First-principles data

SCAN predicts that ScPtPd₂ (P4/mmm, No. 123) has a DOS within ~0.2 eV of EF of 0.704 states/eV per atom and a mean Fermi velocity ⟨vF⟩ of 3.771 10⁵ m/s.